Computed values

gaseous Ir(SiH3)(CO)4⁻, doublet, anion of: tetracarbonyl(silyl)iridium
functional: ωB97X-D3(BJ)
Hirshfeld atomic charge of Ir: -0.07 e
net Hirshfeld charge of the SiH3 fragment: -0.23 e
lowest Hirshfeld charge on any carbonyl ligand: -0.31 e
most positive carbonyl ligand charge (Hirshfeld): -0.12 e
Hirshfeld Nα − Nβ for the Ir atom: 0.16
silyl Hirshfeld spin population: 0.07

gaseous IrCp(C4H6), name: (butadiene)(cyclopentadienyl)iridium
functional: ωB97X-D3(BJ)
Hirshfeld atomic charge of Ir: 0.15 e
sum of Hirshfeld atomic charges over the C5H5 ligand: 0.00 e
Hirshfeld charge on the butadiene ligand: -0.15 e

gaseous IrMe(CO)3⁺, doublet, cation of: tricarbonyl(methyl)iridium
functional: ωB97X-D3(BJ)
Hirshfeld atomic charge of Ir: 0.38 e
charge on the methyl ligand from Hirshfeld population analysis: -0.02 e
lowest Hirshfeld charge on any carbonyl ligand: 0.18 e
most positive carbonyl ligand charge (Hirshfeld): 0.23 e
Hirshfeld Nα − Nβ for the Ir atom: 0.96
Hirshfeld spin population on the methyl ligand: 0.02

gaseous IrOI2⁻, triplet, anion of: diiodooxoiridium
functional: ωB97X-D3(BJ)
Hirshfeld atomic charge of Ir: 0.04 e
Hirshfeld atomic charge of O: -0.30 e
Hirshfeld atomic charge of each I: -0.37 e
Hirshfeld Nα − Nβ for the Ir atom: 1.15
Hirshfeld Nα − Nβ for the O atom: 0.70
spin population (Hirshfeld) of each iodine atom: 0.08

gaseous Ir(C2H4)2, name: bis(ethylene)iridium
functional: ωB97X-D3(BJ)
Hirshfeld atomic charge of Ir: 0.08 e
Hirshfeld charge on each ethylene ligand: -0.04 e
Hirshfeld Nα − Nβ for the Ir atom: 1.01
Hirshfeld spin population on each ethylene ligand: -0.01

gaseous Ir(NMe2)2, name: bis(dimethylamido)iridium
functional: ωB97X-D3(BJ)
Hirshfeld atomic charge of Ir: 0.08 e
stockholder (Hirshfeld) charge on each dimethylamido ligand: -0.04 e
Hirshfeld Nα − Nβ for the Ir atom: 0.98
Hirshfeld spin population of each N(CH₃)₂ group: 0.01

gaseous Ir(hfac)⁺, doublet, cation of: (hexafluoroacetylacetonato)iridium
functional: ωB97X-D3(BJ)
Hirshfeld atomic charge of Ir: 0.76 e
Hirshfeld charge on the hexafluoroacetylacetonato ligand: 0.24 e
Hirshfeld Nα − Nβ for the Ir atom: 0.99
Hirshfeld spin population on the hexafluoroacetylacetonato ligand: 0.01

gaseous IrF⁻, quartet, anion of: iridium monofluoride
functional: ωB97X-D3(BJ)
Hirshfeld atomic charge of Ir: -0.58 e
Hirshfeld atomic charge of F: -0.42 e
Hirshfeld Nα − Nβ for the Ir atom: 2.82
Hirshfeld Nα − Nβ for the F atom: 0.18

gaseous IrH(PF3)2, name: hydridobis(trifluorophosphine)iridium
functional: ωB97X-D3(BJ)
Hirshfeld atomic charge of Ir: -0.08 e
Hirshfeld atomic charge of H: 0.00 e
Hirshfeld charge on each trifluorophosphine ligand: 0.04 e

gaseous IrI3⁻, doublet, anion of: iridium triiodide
functional: ωB97X-D3(BJ)
remark: a ground state's spin is unsure
Hirshfeld atomic charge of Ir: -0.09 e
minimum Hirshfeld charge on a single I atom: -0.32 e
most positive I net atomic charge by Hirshfeld partitioning: -0.27 e
Hirshfeld Nα − Nβ for the Ir atom: 0.84
lowest Hirshfeld spin population on a single I atom: -0.02
maximum Hirshfeld atomic spin population for I: 0.09

gaseous Ir(C2H4)(CO)⁺, singlet, cation of: carbonyl(ethylene)iridium
functional: ωB97X-D3(BJ)
Hirshfeld atomic charge of Ir: 0.53 e
Hirshfeld charge of the ethene ligand: 0.29 e
Hirshfeld partial charge on the carbonyl (CO) ligand: 0.18 e

gaseous Ir(C5Me5)(CO)⁻, doublet, anion of: carbonyl(pentamethylcyclopentadienyl)iridium
functional: ωB97X-D3(BJ)
Hirshfeld atomic charge of Ir: -0.11 e
Hirshfeld charge on the pentamethylcyclopentadienyl ligand: -0.49 e
Hirshfeld partial charge on the carbonyl (CO) ligand: -0.40 e
Hirshfeld Nα − Nβ for the Ir atom: 0.66
Hirshfeld spin population on the pentamethylcyclopentadienyl ligand: 0.18
carbonyl ligand Hirshfeld spin population: 0.17

gaseous IrO2H⁻, doublet, anion of: hydridodioxoiridium
functional: ωB97X-D3(BJ)
Hirshfeld atomic charge of Ir: 0.01 e
Hirshfeld atomic charge of each O: -0.46 e
Hirshfeld atomic charge of H: -0.09 e
Hirshfeld Nα − Nβ for the Ir atom: 0.57
spin population (Hirshfeld) of each oxygen atom: 0.22
Hirshfeld Nα − Nβ for the H atom: -0.01

gaseous IrCp(C2H4)(CO), name: carbonyl(cyclopentadienyl)(ethylene)iridium
functional: ωB97X-D3(BJ)
Hirshfeld atomic charge of Ir: 0.13 e
sum of Hirshfeld atomic charges over the C5H5 ligand: 0.03 e
Hirshfeld charge of the ethene ligand: -0.10 e
Hirshfeld partial charge on the carbonyl (CO) ligand: -0.06 e

gaseous Ir(C5Me5)(CO), name: carbonyl(pentamethylcyclopentadienyl)iridium
functional: ωB97X-D3(BJ)
remark: a ground state's spin is unsure
Hirshfeld atomic charge of Ir: 0.00 e
Hirshfeld charge on the pentamethylcyclopentadienyl ligand: 0.10 e
Hirshfeld partial charge on the carbonyl (CO) ligand: -0.10 e
Hirshfeld Nα − Nβ for the Ir atom: 1.31
Hirshfeld spin population on the pentamethylcyclopentadienyl ligand: 0.45
carbonyl ligand Hirshfeld spin population: 0.24

gaseous IrFCl⁻, triplet, anion of: chlorofluoroiridium
functional: ωB97X-D3(BJ)
Hirshfeld atomic charge of Ir: -0.26 e
Hirshfeld atomic charge of F: -0.36 e
Hirshfeld atomic charge of Cl: -0.38 e
Hirshfeld Nα − Nβ for the Ir atom: 1.74
Hirshfeld Nα − Nβ for the F atom: 0.12
Hirshfeld Nα − Nβ for the Cl atom: 0.14

gaseous IrF(CO), name: carbonylfluoroiridium
functional: ωB97X-D3(BJ)
Hirshfeld atomic charge of Ir: 0.39 e
Hirshfeld atomic charge of F: -0.35 e
Hirshfeld partial charge on the carbonyl (CO) ligand: -0.05 e
Hirshfeld Nα − Nβ for the Ir atom: 1.98
Hirshfeld Nα − Nβ for the F atom: 0.02
carbonyl ligand Hirshfeld spin population: 0.00

gaseous IrOCl3⁻, doublet, anion of: trichlorooxoiridium
functional: ωB97X-D3(BJ)
remark: a ground state's spin is unsure
Hirshfeld atomic charge of Ir: 0.25 e
Hirshfeld atomic charge of O: -0.25 e
minimum Hirshfeld charge on a single Cl atom: -0.37 e
most positive Cl net atomic charge by Hirshfeld partitioning: -0.28 e
Hirshfeld Nα − Nβ for the Ir atom: 0.49
Hirshfeld Nα − Nβ for the O atom: 0.45

gaseous IrMe(CO)2⁻, doublet, anion of: dicarbonyl(methyl)iridium
functional: ωB97X-D3(BJ)
Hirshfeld atomic charge of Ir: -0.15 e
charge on the methyl ligand from Hirshfeld population analysis: -0.35 e
lowest Hirshfeld charge on any carbonyl ligand: -0.28 e
most positive carbonyl ligand charge (Hirshfeld): -0.22 e
Hirshfeld Nα − Nβ for the Ir atom: 0.61
Hirshfeld spin population on the methyl ligand: 0.07

gaseous IrCp(N2)⁺, doublet, cation of: (cyclopentadienyl)(dinitrogen)iridium
functional: ωB97X-D3(BJ)
Hirshfeld atomic charge of Ir: 0.36 e
sum of Hirshfeld atomic charges over the C5H5 ligand: 0.48 e
Hirshfeld charge on the dinitrogen ligand: 0.16 e
Hirshfeld Nα − Nβ for the Ir atom: 0.64
Hirshfeld spin population ρs(Cp): 0.27
Hirshfeld spin population on the dinitrogen ligand: 0.09

gaseous IrH(CO)2⁺, doublet, cation of: dicarbonylhydridoiridium
functional: ωB97X-D3(BJ)
Hirshfeld atomic charge of Ir: 0.46 e
Hirshfeld atomic charge of H: 0.06 e
Hirshfeld group charge per coordinated carbonyl: 0.24 e
Hirshfeld Nα − Nβ for the Ir atom: 0.98
Hirshfeld Nα − Nβ for the H atom: 0.00
sum of the C and O Hirshfeld spin populations in each carbonyl ligand: 0.01

gaseous IrOCl3, name: trichlorooxoiridium
functional: ωB97X-D3(BJ)
Hirshfeld atomic charge of Ir: 0.51 e
Hirshfeld atomic charge of O: -0.18 e
Hirshfeld atomic charge of each Cl: -0.11 e

gaseous IrO2F2, name: difluorodioxoiridium
functional: ωB97X-D3(BJ)
Hirshfeld atomic charge of Ir: 0.79 e
minimum Hirshfeld charge on a single O atom: -0.20 e
most positive O net atomic charge by Hirshfeld partitioning: -0.19 e
Hirshfeld atomic charge of each F: -0.20 e
Hirshfeld Nα − Nβ for the Ir atom: 0.35
lowest Hirshfeld spin population on a single O atom: 0.30

gaseous IrBr(CO)⁻, doublet, anion of: bromo(carbonyl)iridium
functional: ωB97X-D3(BJ)
Hirshfeld atomic charge of Ir: -0.24 e
Hirshfeld atomic charge of Br: -0.46 e
Hirshfeld partial charge on the carbonyl (CO) ligand: -0.31 e
Hirshfeld Nα − Nβ for the Ir atom: 1.05
Hirshfeld Nα − Nβ for the Br atom: 0.01
carbonyl ligand Hirshfeld spin population: -0.06